First-principles data

compound & space group & case & theory & remark & result \\
\hline
a-InZnO (In:Zn = 1:3) & - & O atom (bonded to 2 In and 2 Zn; 2.65 Å from the defect) at an O vacancy with one H 2.1 Å away (charge -1; as H on metal; the missing O was bonded to 2 In and 2 Zn; the metals nearest to the vacant site are Zn at 1.7 Å, In at 2.0 Å, Zn at 2.3 Å, In at 2.6 Å and Zn at 2.6 Å) & HSE06 on r²SCAN geometries & such values missed their lab check; a learned potential made the glass; it may ionize in a larger cell; metals trap two of the electrons, and in HSE06 such forms are almost never as stable as charge +1 & ¹⁷O NMR quadrupolar coupling parameter C_Q -3.00 MHz \\
a-InGaO (In:Ga = 1:2) & - & O atom (bonded to 1 In and 2 Ga; 2.93 Å from the defect) at an O vacancy holding two H (charge 0; as two H on metals; the missing O was bonded to 2 Ga; nearest metals Ga at 1.7 Å, Ga at 1.9 Å, Ga at 2.6 Å, In at 3.4 Å and In at 3.5 Å) & DFT (r2SCAN) & such values missed their lab check; a learned potential made the glass; includes a lasting rearrangement of the glass & ¹⁷O NMR quadrupolar coupling parameter C_Q 5.19 MHz; η (EFG) 0.57 \\
clean rutile GeO$_2$(110) & - & ordered monolayer of the phosphonic acid C10H6F17O3P (R-PO(OH)2 → RPO3H* + H*, R = 1H,1H,2H,2H-perfluorodecyl, H* on a surface anion) & rev-vdW-DF2 & not checked against measurements; sensitive to the slab's thickness; a small difference, which magnifies errors; at one density or more, protons moved, so the layer isn't quite the equation's product & incremental reaction energy per added molecule (2.24 → 2.80 nm⁻², negative if exothermic) -3.4 eV \\
CuAu-I ordered InGaAs$_2$ & - & Au replacing Ga (Au$_\text{Ga}$), alloy with ordered site occupancies, energetically preferred defect structure taken separately for each charge & DD-r²SCAN & not checked against measurements & minimum principal component of the elastic dipole tensor, charge state -1, Fermi level at the valence band maximum (positive for expansion) -0.4 eV; intermediate principal value of the elastic dipole tensor (positive = expansive) for charge state -1, Fermi level at the VBM 2.5 eV; highest elastic dipole principal value for the defect with charge -1, Fermi level at the top of the valence band (expansion positive) 2.5 eV \\
CH adsorbed on Al/Sc-terminated Al3Sc(111) precovered with 12.1 N per nm² & - & 1.16 nm² cell & rev-vdW-DF2 & this method missed its lab check on clean surfaces; the surface itself rearranges; the layer rearranges into a higher form than its reference, and a lower one may exist; the layer has a lower arrangement that the search missed; may include a further rebuilding of the surface & ΔE$_f$ [CH$_4$(g)/H$_2$(g) reference] -0.04 eV; change in adsorbate binding energy from the clean surface (positive = weakened, negative = strengthened) -1.35 eV \\
the gas-phase ion-pair formation e⁻ + TeCl(NHtBu) → Te(NHtBu)⁺ + Cl⁻ + e⁻ & - & - & B2GP-PLYP-D3(BJ)//ωB97X-D3(BJ) & not checked against measurements; a ground state's spin is unsure & thermodynamic threshold (T = 0 K) 6.62 eV \\
C on O's site near the interface of amorphous SiO2 on amorphous InGaZnO4 (model 2) & - & 3.7 Å into the amorphous InGaZnO4 from interface 1 & DFT (r2SCAN) & one site in one model; one charge is only metastable; the glass itself may hold the carrier; includes a wider rearrangement of the stack; an unsure charge correction; the same calculation in HSE06 missed its lab check & (+6/+4) charge transition level above the VBM of amorphous InGaZnO$_4$ 2.34 eV \\
elementary step SiH$_2$I$_2$* → SiH$_2$I* + I* on the Si termination of tetragonal WSi$_2$(112) at 6.4 nm⁻² Br precoverage & - & supercell area of 1.24 nm² & harmonic transition-state theory on optB88-vdW//rev-vdW-DF2 & the same calculation in rev-vdW-DF2 missed its lab check on clean surfaces' barriers; the layer has a lower arrangement that the search missed; the surface itself rearranges; the layer rearranges into a higher form than its reference, and a lower one may exist & common logarithm of the reaction probability per surface collision from the gas phase at 300 °C, layer blocking not included -16.6 \\
Ga$_3$AlP$_4$ & P$\bar{4}$3m & Br replacing P (Br$_\text{P}$), alloy with an ordered atomic arrangement & hybrid DFT (HSE06) & a less sure level; may be too deep & (+2/+1) level relative to the valence band maximum 1.68 eV; (+2/+1) level's depth below the conduction band minimum 0.60 eV; (+1/0) level relative to the valence band maximum 1.92 eV; (+1/0) level's depth below the conduction band minimum 0.37 eV \\
bare Ti(0001) & - & ordered monolayer of the carboxylic acid C11H5F17O2 (R-COOH → RCOO* + ½ H2, R = 1H,1H,2H,2H-perfluorodecyl), 2.69 molecules per nm², 1 per cell & rev-vdW-DF2 & this kind of calculation missed its lab check; r2SCAN+rVV10's magnetism here may be an artefact; such changes were mostly too negative; a carboxylate has bent over, and binds through its carbon too; without spin, though the layer may be magnetic & ΔΦ -0.85 eV \\
gas-phase reaction SiH$_2$F$_2$ + SiH$_4$ ⟶ 2 SiH$_3$F & - & - & CCSD(T)//ωB97X-D3(BJ) & not checked against measurements & reaction enthalpy ΔH$_r$ (298 K) 27.9 kJ mol⁻¹ \\
isolated slab with 6 metal-atom layers built from bulk ferroelectric Pca21 HfO$_2$ in the (001) orientation & - & polar direction c, 1×2 lateral cell, positive face capped with 2 OH⁻ and negative face with 2 H⁺, 2 Sm atoms on the Hf sublattice and 1 vacant O site per 52 Å² cell, dopants confined to the outermost cation layer of the negative-polarity face & r²SCAN+rVV10 & this method missed its lab check; the doped film is only metastable with the dopants in the middle; includes a rearrangement of a face with the dopants in the middle & segregation energy relative to the film midplane, with E$_{seg}$ < 0 meaning segregation is favourable -0.551 eV per Sm \\
Mg diffusion in bulk Mo & - & - & DFT (PBEsol) & the same calculation in r2SCAN missed its lab check & ΔE$_{sub}$ of Mg relative to the most stable Mg state there 0.00 eV; energy of the Mg–vacancy complex on Mo sites above the most stable Mg configuration there 2.84 eV \\
bare m-ZrO$_2$($\bar{1}$11) surface & - & F atom (bonded to S, and to Zr of the surface) of intact adsorbed SF6, 0.75 nm⁻² coverage & r²SCAN on r²SCAN+rVV10 geometries & - & net Bader charge of the fluorine atom in the ground state -0.69 e \\
ZnEt2 adsorbed on bare anatase TiO2(001) & - & coverage 0.78 per nm², intact & r²SCAN+rVV10 & the real surface's reconstruction is left out; the surface is metastable, as it has a lower form; at best metastable, as a reacted form is lower in r2SCAN+rVV10; a bond of the surface opens & d$_{min}$(C_ads-Ti_surf) 2.27 Å; d$_{min}$(H_ads-Ti_surf) 2.14 Å; d$_{min}$(Zn_ads-O_surf) 1.93 Å; largest Zn-C bond length change upon adsorption 0.218 Å; largest C-H bond length change upon adsorption 0.012 Å \\
gas-phase ion-pair formation e⁻ + Mg(SiMe3)Cl → Mg(SiMe3)⁺ + Cl⁻ + e⁻ & - & - & B2GP-PLYP-D3(BJ)//ωB97X-D3(BJ) & not checked against measurements & thermodynamic threshold (T = 0 K) 7.03 eV \\
ZnO & P6$_3$mc & N on O's site at the threading edge (a-type) dislocation, Burgers vector 1/3⟨11-20⟩, line along [0001], glide plane (1-100), core structure: 8 ring, one defect per 10.4 Å of line & dielectric-dependent r²SCAN hybrid on r²SCAN geometries & the same calculation in r2SCAN missed its lab check in Si & defect–dislocation binding energy at midgap E$_F$, q = -1 at the core and q = 0 in the bulk, positive for attraction 0.56 eV \\
4H-SiC & P63mc & As on Si's site next to Mg on Si's site, 4H polytype, charge +1, spin 1, on the hexagonal site of Si and the quasi-cubic site of Si, about Cs symmetry, nucleus: C with 4 Si at 1.88 to 1.89 Å, 2.88 Å from the atom with the most spin, mean of 2 alike & hybrid DFT (HSE06) & - & ¹³C isotropic hyperfine parameter a$_{iso}$ 7.53 MHz; ¹³C anisotropic hyperfine parameter b (A∥ = a + 2b) 3.31 MHz; Voronoi spin population of the atom 0.059 electrons; s contribution to the site's PAW-sphere spin magnetisation 0.003 electrons; p-projected spin magnetization within the atom's PAW sphere 0.035 electrons \\
first intermediate in the aqueous cleavage of the Sc-O bond of Sc(OH)2(H2O)-OSi(OH)3 (a cluster model of a silicate of Sc) by HCl & - & 3 further explicit waters, etchant at 1 mol/L, its parts already together, a path on which the metal first binds the new group; at this point: with the bond whole and a new group other than water on the metal & ωB97M-V/SMD//B3LYP-D4 & - & Wiberg index of the scissile Sc–O bond to the leaving group 0.66; intrinsic atomic orbital partial charge on the central scandium atom 1.25 e; intrinsic atomic orbital (IAO) charge of the departing oxygen -0.99 e; Sc-Cl WBO (newly formed bond) 0.71 \\
cleavage of the Si–N bond of SiF$_2$-NH in cyclic SiF$_2$NH(SiH$_2$NH)$_3$, a cluster model for silicon nitride, by aqueous HF$_2$⁻ & - & 3 added explicit waters, c(etchant) = 1 mol/L, along the associative path & ωB97M-V/C-PCM//B3LYP-D4 & this method missed its lab check & Gibbs free energy of TS3 (Si-O bond formation) relative to the separated reactants at 25 °C 32.3 kJ mol⁻¹; G$_{rel}$ of the 4th intermediate (adduct, 25 °C, separated reactants as reference) 12.5 kJ mol⁻¹; G(TS4) − G(separated reactants) for Si–N cleavage with H transfer at 25 °C 21.8 kJ mol⁻¹; Gibbs free energy of the product complex relative to the separated reactants at 25 °C -59.5 kJ mol⁻¹ \\
isolated HfO$_2$(101) slab of 6 cation layers cleaved from the bulk polar orthorhombic Pmn21 phase & - & indexed on a 3.4 × 5.1 × 3.8 Å cell, 1 H$_2$O adsorbed on each face per 26 Å² cell, faces labelled by the as-cut polarization & one-shot HSE06 on r²SCAN+rVV10 orbitals and geometries & not checked against measurements; the film left that phase as it relaxed, and what it became depends on the search; sensitive to the arrangement of H; the k-mesh can miss a band edge & ionization energy (IE) of the surface toward which the polarization points 7.48 eV; ionisation energy I of the surface with negative bound charge 7.81 eV; P+ surface electron affinity 1.44 eV; electron affinity (negative polarization face) 1.77 eV; computed band gap (counting any surface states) 6.04 eV \\
surface dissociation step CH$_2$C(CH)O* + * → CH$_2$C(C)O* + H* on Al/Ru-terminated RuAl(110) & - & - & harmonic transition-state theory on RPBE//rev-vdW-DF2 & - & log10 of the forward rate constant in s⁻¹ at 200 °C 5.9; log10 of the forward rate constant in s⁻¹ at 300 °C 7.2; log10 of the forward rate constant in s⁻¹ at 400 °C 8.1; common logarithm of the rate constant of the back reaction in s⁻¹ per site, at 300 °C and unit coverages 6.6 \\
the reaction Al(CH3)BrCl* → Al(CH3)Cl* + Br* on Al-terminated D023-ZrAl3(110) & - & - & harmonic transition-state theory on optB88-vdW//rev-vdW-DF2 & the same calculation in rev-vdW-DF2 missed its lab check on barriers & log10 of the forward rate constant in s⁻¹ at 200 °C 11.8; log10 of the forward rate constant in s⁻¹ at 300 °C 12.0; log10 of the forward rate constant in s⁻¹ at 400 °C 12.0; common logarithm of the rate constant of the back reaction in s⁻¹ per site, at 300 °C and unit coverages 11.4; log10 of the reaction probability per incident gas molecule at 300 °C 0.0 \\
Pt(111)/wz-AlN(0001)/Pt(111) heterostructure under short-circuit conditions & - & 8 cation planes thick, fcc Pt strained to fit the film, abrupt single-domain model, with 2/3 N added for each outermost cation at its top interface, polarized away from the top interface & r²SCAN+rVV10 & not checked against measurements; an electrode reconstructed; an electrode reconstructed in the reference capacitor; includes any change in the interface's reconstruction & nitridation energy of the stoichiometric interface (relative to N$_2$ at 0 K, uncorrected) 1.90 eV per N added \\
SnO & P4/nmm & litharge structure, in tension along [001], other stresses relaxed & r²SCAN+rVV10 & - & lateral strain ε$_{lat}$ parallel to [100] at 10% axial extension -0.5 %; lateral strain ε$_{lat}$ parallel to [100] at 10.6% axial extension -0.6 %; lateral strain ε$_{lat}$ parallel to [100] at 11.2% axial extension -0.6 %; lateral strain ε$_{lat}$ parallel to [100] at 11.9% axial extension -0.6 %; lateral strain ε$_{lat}$ parallel to [100] at 12.5% axial extension -0.6 %; lateral strain ε$_{lat}$ parallel to [100] at 13.1% axial extension -0.7 % \\
IrO$_2$ & P4$_2$/mnm & vacancy-assisted Fe migration, substituting for Ir, as a complex with a vacant Ir site & DFT (r2SCAN) & - & Bader charge on Fe at the saddle point 1.64 e; Fe magnetic moment at the saddle point 1.36 μB; saddle-point relaxation volume -1.7 Å³; d$_{min}$(Fe-O) at the TS 1.81 Å \\
atomic H adsorbed on Ni/Si-terminated NiSi(111) precovered with 1.7 CH$_2$CHCH$_2$ per nm² & - & supercell area of 1.16 nm² & r²SCAN+rVV10//rev-vdW-DF2 & the same calculation in rev-vdW-DF2 missed its lab check on clean surfaces & formation energy relative to H$_2$(g) -0.72 eV; change in adsorbate binding energy from the clean surface (positive = weakened, negative = strengthened) 0.02 eV \\
cubic BN (F-43m) with Si on 3.12% of the N sites (2.7×10²¹ cm⁻³) & - & periodic array of neutral dopants, at the undoped r2SCAN lattice, site symmetry 3m, no spin-orbit coupling & TASK on r²SCAN geometries & not checked against measurements; another form is close in energy, and other methods may prefer it & computed mean energy of the second-lowest majority-spin in-gap impurity band relative to the VBM 1.91 eV; computed E$_{min}$ − E$_{VBM}$ of the second-lowest majority-spin impurity band in the gap 1.73 eV; computed maximum energy of the second-lowest majority-spin in-gap impurity band above the VBM 2.15 eV; occupation of the second majority-spin in-gap impurity band counted up from the lowest 100 %; Si character of the second-lowest majority-spin impurity band in the band gap 26 %; projection of the second-lowest majority-spin in-gap impurity band onto the atoms adjacent to Si 29 % \\
amorphous multicomponent oxide with In, Ga and Zn cations in a mole ratio of 3:2:1 & - & O atom (bonded to 3 In and 1 Ga; to 2 In and 1 Ga without the defect; 2.74 Å from the defect) at interstitial H (charge -1; as H on metal; nearest metals Ga at 1.6 Å, Ga at 2.9 Å, In at 3.0 Å, Zn at 3.5 Å and Ga at 3.5 Å) & DFT (r2SCAN) & not checked against measurements; a learned potential made the glass; usually not the lowest form at this charge; without the cell's charged background, about 0.2 eV higher per unit of positive charge; with the core hole its sign may differ & initial-state oxygen 1s core-electron binding energy minus its mean value in the film without defects -0.27 eV; initial-state O 1s core-level shift (CLS) from the same atom's binding energy in the pristine structure 0.20 eV \\
2H-MoTe$_2$ (space group P63/mmc) doped with 1.6×10²¹ cm⁻³ fluorine occupying 6.25% of the tellurium sites & - & no SOC, bulk layered, periodic neutral dopants at the undoped r2SCAN+rVV10 lattice constants, 3m site & LAK on r²SCAN+rVV10 geometries & not checked against measurements; another form is close in energy, and other methods may prefer it & projection of the CBM state onto F 0.3 %; exchange splitting of the conduction band minimum (minority minus majority spin) 0.111 eV \\
a single Cu adatom at a close-packed step of Ni(100) & - & - & transition-state theory on RPBE & the same calculation in r2SCAN+rVV10 missed its lab check on barriers & hop frequency per pathway along the bottom of the step at 25 °C 4.2e+07 s⁻¹; hop frequency per pathway along the bottom of the step at 100 °C 4.1e+08 s⁻¹; hop frequency per pathway along the bottom of the step at 250 °C 5.5e+09 s⁻¹; hop frequency per pathway along the bottom of the step at 400 °C 2.3e+10 s⁻¹ \\
bond cleavage in AlH(CH$_3$)$_2$* yielding AlH(CH$_3$)* and CH$_3$* on the Al-terminated θ-CuAl$_2$(001) facet with a pre-existing Cl adlayer of 9.6 atoms per nm² & - & supercell area of 1.46 nm² & rev-vdW-DF2 & this method missed its lab check on clean surfaces' barriers; the surface itself rearranges; the layer rearranges into a higher form than its reference, and a lower one may exist; the layer has a lower arrangement that the search missed; the barrier may be too high, as the path starts above the reactants' lowest state; may include a further rebuilding of the surface & energy barrier for the surface reaction from the adsorbed initial state 1.00 eV \\